Computed values

Q: What does r²SCAN give for Al₃Ge₂PtSc₃ (P-62m, No. 189)?
A: The total magnetic moment per atom is 0.00 μB per atom.

Task: estimate the PBEsol with the coupling to phonons, with spin-orbit coupling result for PtAg3 (Pm-3m).
Answer: linear specific heat coefficient including spin-orbit effects 4.09 mJ/(mol K²)